| crystal | symmetry | case | functional | remark | Fermi contact hyperfine parameter a of ¹¹⁵In [MHz] | axial hyperfine parameter b for indium-115 (with A∥ = a + 2b) [MHz] |
|---|---|---|---|---|---|---|
| beta-Ga₂O₃ | - | calcium–indium complex (Ca(Ga)–In(Ga)), charge 0, spin 1/2, on the Ga site with 6 O at a mean 2.00 Å and the Ga site with 6 O at a mean 2.00 Å, about C1 symmetry, nucleus: In with 6 O at 2.08 to 2.21 Å, part of the defect, 5.03 Å from the atom with the most spin | PBEsol on HSE06 geometries | the isotropic part lacks core polarization | -6.00 | 0.28 |
| InP | - | oxygen–sulfur complex (O(P)–S(P)), charge +1, spin 1/2, about Cs symmetry, nucleus: In with 4 P at 2.55 to 2.58 Å, 4.39 Å from the atom with the most spin, mean of 2 alike | DD-PBE0 on HSE06 geometries | this charge is never the stable one; the isotropic part lacks core polarization | 103 | 4.27 |
| bixbyite In₂O₃ | Ia-3 | zirconium–fluorine complex (Zr(In)–Fᵢ), charge +1, spin 1/2, on the In site with 6 O at a mean 2.19 Å, about C1 symmetry, nucleus: In with 6 O at 2.09 to 2.23 Å, 2.13 Å from the atom with the most spin | r2SCAN on HSE06 geometries | a lower, rearranged state exists; the isotropic part lacks core polarization | -98.1 | -2.47 |
| GaN | - | calcium–indium complex (Ca(Ga)–In(Ga)), charge 0, spin 1/2, about C1 symmetry, nucleus: In with 4 N at 2.07 to 2.12 Å, part of the defect, 4.89 Å from the atom with the most spin | HSE06 | the isotropic part lacks core polarization | -1.53 | 0.12 |
| monoclinic HfO₂ | P2₁/c | indium–yttrium complex (In(Hf)–Y(Hf)), charge -1, spin 1/2, about C1 symmetry, nucleus: In with 7 O at 2.08 to 2.50 Å, part of the defect, 2.5 Å from the atom with the most spin | HSE06 | this charge is never the stable one; the isotropic part lacks core polarization | -117 | 2.02 |
| ZnGaInO₄ | P2/m | gallium–lithium complex (Ga(Zn)–Li(Zn)), Ga and Zn ordered in rows, charge +1, spin 1/2, about C1 symmetry, nucleus: In with 6 O at 2.15 to 2.26 Å, 3.11 Å from the atom with the most spin | PBEsol on HSE06 geometries | the isotropic part lacks core polarization | -19.6 | -0.33 |
| wurtzite ZnO | P63mc | In on Zn's site next to N on O's site, charge +1, spin 1/2, about C1 symmetry, nucleus: In with 3 O at 2.05 to 2.07 Å and 1 N at 2.07 Å, part of the defect, 2.07 Å from the atom with the most spin | HSE06 | the isotropic part lacks core polarization | -221 | 3.91 |
| rutile SnO2 | P42/mnm | In on Sn's site next to N on O's site, charge +3, spin 1/2, about C1 symmetry, nucleus: In with 4 O at 1.97 to 2.23 Å and 1 N at 2.29 Å, part of the defect, 2.29 Å from the atom with the most spin | r2SCAN on HSE06 geometries | the isotropic part lacks core polarization | 59.4 | 18.6 |